Calculated properties

GaSb (space group F-43m), perfect screw dislocation, Burgers vector 1/2⟨110⟩, line along ⟨110⟩, core structure: glide set, reconstructed with a double period, dipole array with cores 21 Å apart; HSE06 on r²SCAN geometries (remark: this method missed its lab check); highest filled level above the bulk valence band (with a bulk gap of 0.78 eV) 0.13 eV; lowest empty level above the bulk valence band (with a bulk gap of 0.78 eV) 0.60 eV
Al1 P1 (space group F-43m, No. 216), Frank partial at the edge of a vacancy-type faulted loop, partial with b = 1/3⟨111⟩ bounding a (111) stacking fault, ξ ∥ ⟨110⟩, lowest-energy core of those found, dipole supercell with cores 19 Å apart; r²SCAN (remark: the same calculation in HSE06 missed its lab check); highest filled level above the bulk valence band (over both cores, with a bulk gap of 1.92 eV) 1.16 eV; lowest empty level above the bulk valence band (over both cores, with a bulk gap of 1.92 eV) 1.41 eV
ZnTe (space group F-43m), 90° Shockley partial, Burgers vector 1/6⟨112⟩, line along ⟨110⟩, glide plane (111), core structure: glide set, unreconstructed, dipole array with cores 20 Å apart; dielectric-dependent r²SCAN hybrid on r²SCAN geometries (remark: the same calculation in HSE06 missed its lab check); highest filled level above the bulk valence band (over both cores, with a bulk gap of 2.5 eV) 1.25 eV; lowest empty level above the bulk valence band (over both cores, with a bulk gap of 2.5 eV) 2.18 eV
C1 Si1 (space group F-43m, No. 216), 30° Shockley partial dislocation, Burgers vector 1/6⟨112⟩, line along ⟨110⟩, glide plane (111), core structure: glide set, with its core atoms paired along the line, dipole array with cores 15 Å apart; dielectric-dependent r²SCAN hybrid on r²SCAN geometries (remark: the same calculation in HSE06 missed its lab check); highest filled level above the bulk valence band (over both cores, with a bulk gap of 2.6 eV) 0.54 eV; lowest empty level above the bulk valence band (over both cores, with a bulk gap of 2.6 eV) 2.74 eV
Si (space group Fd-3m, No. 227), 90° Shockley partial dislocation, Burgers vector 1/6⟨112⟩, line along ⟨110⟩, glide plane (111), core structure: glide set, with the single-period reconstruction, dipole array with cores 19 Å apart; HSE06 on r²SCAN geometries (remark: this method missed its lab check); highest filled level above the bulk valence band (with a bulk gap of 1.15 eV) 0.10 eV; lowest empty level above the bulk valence band (with a bulk gap of 1.15 eV) 0.98 eV
BP (space group F-43m), perfect screw dislocation, Burgers vector 1/2⟨110⟩, line along ⟨110⟩, lowest core structure found, dipole array with cores 16 Å apart; dielectric-dependent r²SCAN hybrid on r²SCAN geometries (remark: the same calculation in HSE06 missed its lab check); highest filled level above the bulk valence band (with a bulk gap of 2.0 eV) 0.15 eV; lowest empty level above the bulk valence band (with a bulk gap of 2.0 eV) 1.78 eV
O1 Zn1 (space group P63mc, No. 186), c-type threading dislocation, b = [0001], line direction [0001], lowest-energy core found, dislocation dipole with 19 Å core separation; HSE06 on r²SCAN geometries (remark: this method missed its lab check; the double 6 ring is named only for its starting structure); highest filled level above the bulk valence band (with a bulk gap of 2.54 eV) 0.14 eV; lowest empty level above the bulk valence band (with a bulk gap of 2.54 eV) 2.42 eV
In1 P1 (space group F-43m, No. 216), full screw dislocation, Burgers vector 1/2⟨110⟩, line along ⟨110⟩, core structure: glide set, reconstructed with a double period, dipole array with cores 20 Å apart; HSE06 on r²SCAN geometries (remark: this method missed its lab check); highest filled level above the bulk valence band (with a bulk gap of 1.36 eV) 0.14 eV; lowest empty level above the bulk valence band (with a bulk gap of 1.36 eV) 1.25 eV